DFT results

At the HSE06 hybrid DFT level, triclinic AuGaTe3 (P-1) (remark: doubtful: it includes the strain energy of another functional's geometry) shows an energy of formation of -0.17 eV/atom. According to HSE06 hybrid DFT, V substituting for Hf in HfNb3WC5 (R3m) (1 in 4) (remark: doubtful: the cells may differ in a second way, such as a distortion that only some of them made, so their differences needn't come from the stated change) has a substitution energy of 1.70 eV. At the PBEsol+DMFT level, rhombohedral Ni4Zn (R-3m) shows a largest lasting moment of a d shell in the paramagnet of 0.322 μB, a largest instantaneous moment of a d shell of 1.038 μB and a mass enhancement of the quasiparticles of 2.179. At the r2SCAN-L level, a neutral vacant Au site in orthorhombic Ag5Au2Pd (Pbam) (32-atom supercell, referenced to the pure elements) (remark: doubtful: it includes the strain energy of another functional's geometry) shows a defect formation energy of 0.93 eV. According to SevenNet-l3i5 (machine-learned potential), the (11-20) surface of trigonal Au2GaScZn2 (P-3m1) (film thickness 4.5 Å) has a surface energy of 0.74 J/m2. At the TM level, Hf2AlGe4 (P-4m2) shows a density of states within about 0.4 eV of the Fermi level of 0.269 states/eV per atom. At the r2SCAN meta-GGA level, tetragonal Cl2Cs (I4/mmm) shows a volume of 39.5 Å³/atom. At the r2SCAN+rVV10 level, hexagonal Cr2Si3Ti3 (P63/mcm) (remark: doubtful: the average over energy may be far from the value at the Fermi level itself, and can even change the other way) shows a density of states within about 0.4 eV of the Fermi level of 0.693 states/eV per atom. At the HSE06 hybrid DFT level, the (001) surface of orthorhombic AuPd8Sn2 (Immm) (film thickness 12.0 Å) (remark: doubtful: it includes the strain energy of another functional's geometry) shows a surface energy of 1.44 J/m2. At the DFT (PBEsol) level, a neutral Ti vacancy (site 2 of 2) in Hf3Ti4TaN8 (R-3m) (32-atom cell) shows a density of states within about 0.4 eV of the Fermi level of 0.337 states/eV per atom. At the HISS level, Ga4AlN3P2 (C2) shows a calculated band gap of 2.93 eV. At the DFT (PBEsol) level, the (100) surface of tetragonal Ba2S2Se2Ta (I4/mmm) (film thickness 9.5 Å) shows a work function of 3.34 eV. At the vdW-DF-cx level, a slab cut parallel to the (101) plane of AlY4Zn (thickness: approx. 10 Å) shows a calculated band gap of 0.00 eV. According to HSE06 hybrid DFT, a neutral vacant Cr site in tetragonal Co2CrGa (P4/mmm) (32-atom supercell, referenced to the pure elements) (remark: doubtful: it includes the strain energy of another functional's geometry) has a defect formation energy of 1.61 eV. At the PET-OMat-S+D3(BJ) (machine-learned potential) level, hexagonal BaBrI (P-62m) shows an energy of formation of -2.38 eV/atom. According to HSEsol, a free-standing 2D crystal of rhombohedral Cl6Na2Zr (R-3) (1 ML) has an electron affinity of 3.99 eV.